PW6B95-D3(BJ)//ωB97X-D3(BJ) predicts that the exchange reaction SnCl2(g) + SiH2I2(g) → SnClI(g) + SiH2ClI(g) (remark: not checked against measurements) has an enthalpy of reaction at 298 K of -27.6 kJ/mol.
PBE0-D3(BJ)//ωB97X-D3(BJ) (ωB97X-V for some structures) gives the gas-phase reaction MoO2(acac)2 + C6H5OH → MoO(OC6H5)(acac)2(OH) (second reactant: a molecular model of a phenolic hydroxyl; surface modeled: an oxidised carbon mask, or a resist; acac: acetylacetonate) (remark: not checked against measurements) an enthalpy of reaction at 298 K of 17.7 kJ/mol.
r2SCAN-D4//ωB97X-D3(BJ) gives the protolytic elimination of HCl from GeCl4 + HN(CH3)2 to form GeCl3N(CH3)2 in the gas phase an enthalpy of reaction at 298 K of 30.8 kJ/mol.
PW6B95-D3(BJ)//ωB97X-D3(BJ) predicts that the gas-phase protolysis Nb((CH3)3CN)(N(CH3)2)3 + H2O2 → Nb((CH3)3CN)(N(CH3)2)2(OOH) + HN(CH3)2 (remark: the same calculation in ωB97M-V missed its lab check on transition metals' reaction enthalpies) has an enthalpy of reaction at 298 K of -67.6 kJ/mol.